Calculated properties

MACE-MPA-0+D3(BJ) (machine-learned potential) gives CuSbSeTe (C2/m) a volume of 25 Å³ per atom.
DFT-PBEsol gives Mg2CdHgSe4 (Cm) an effective mass of electrons of 0.11 m₀.
PBEsol+DMFT gives Sc2Ru3Co (R-3m) a max. long-lived d moment (PM state) of 0.391 Bohr magnetons and a maximum instantaneous local moment of a d shell of 1.534 Bohr magnetons.
DFT (r2SCAN) predicts that a (10-10)-oriented Mg3PtGa3Ge2 surface (P-62m) (5.8 Å film) has a DOS within ~0.2 eV of E_F of 0.319 states/eV per atom.